compound & symmetry & theory & result \\
\hline
AlOsNCl6 & Pc & evGW0 from r²SCAN & least direct gap by evGW0 5.14 eV \\
UCdO4(010) surface & P21/c, #14 & r2SCAN meta-GGA & surface energy 0.9 J/m2 \\
ZnLiNaB2O5 & P-1, #2 & r2SCAN meta-GGA & energy of formation -2.3 eV/atom \\
Sc2Sr3O5Te & P4/mmm, #123 & r²SCAN+rVV10 & shear modulus 51 GPa; Young's modulus 130 GPa \\